Tl₃GaAl₄ (R3̄m) was studied in GGA-PBEsol, where its density equals 7.609 g/cm³, its mean nearest-neighbor separation equals 3.108 Å, its a equals 6.283 Å, its unit-cell parameter c equals 15.14 Å, its average nearest-neighbor distance around Ga (CN = 12) equals 3.125 Å and its average nearest-neighbor distance around Tl (CN = 12) equals 3.125 Å.

ordered Ge₁.₅Si₁.₅N₄ (R3) was studied in GGA-PBEsol, where its a equals 9.373 Å and its unit-cell parameter c equals 5.755 Å.